DFT results

Task: estimate the r2SCAN and HSE06 result for triclinic Ag1 Cu5 F12 [P-1].
Answer: static dielectric constant 6

Task: estimate the r2SCAN+rVV10 and HSE06 result for C4H6CuO5 [Pmn21].
Answer: static dielectric constant 4